Calculated properties

## ordered Ga0.25Sc0.75N (#74)
PET-OMat-S (machine-learned potential) results
relative energy vs. P4/mmm ordering: -1.097 meV atom⁻¹

## CoNi3Si8 (Imma)
DFT (r2SCAN) results
relative energy vs. P4/mmm ordering: -2.816 meV atom⁻¹

## zirconium niobium nitride (ZrNbN2) (#166)
optB86b-vdW results
remark: doubtful: it includes the strain energy of another functional's geometry
relative energy vs. P4/mmm ordering: -24.23 meV atom⁻¹

## HfNbC2 (Fd-3m)
DFT (r2SCAN) results
remark: doubtful: it includes the strain energy of another functional's geometry
relative energy vs. P4/mmm ordering: -16.44 meV atom⁻¹

## Li2SrTaNbO7 (I4mm)
DFT (PBEsol) results
relative energy vs. P4/mmm ordering: -0.106 meV atom⁻¹

## CsSnI2Br (Imma), Imma order
MACE-MPA-0 (machine-learned potential) results
relative energy vs. P4/mmm ordering: 3.815 meV atom⁻¹

## calcium magnesium oxide (CaMgO2) (#166)
SevenNet-0 (machine-learned potential) results
relative energy vs. P4/mmm ordering: -60.53 meV atom⁻¹

## TiCrN2 (Fd-3m)
DFT (LDA) results
remark: doubtful: it includes the strain energy of another functional's geometry
relative energy vs. P4/mmm ordering: 8.830 meV atom⁻¹